Compound & System & Functional & Remark & In-O bond length (min) [Å] & Length of the longest indium–oxygen bond [Å] & Indium–oxygen bond distance to the adsorbate [Å] \\
\hline
uncovered (111) face of In₂O₃ in its bixbyite form & surface In atom (bonded to 5 O, and to O of the adsorbate; 1.0 Å below the adsorbate-free surface's top heavy atom; one of 3 alike) beside reacted H2O2 (split into HO2 (on In) and H (on O)), coverage 0.56 × 10¹⁴ cm⁻² & r2SCAN+rVV10 & other products may be lower & 2.13 & 2.26 & 2.40 \\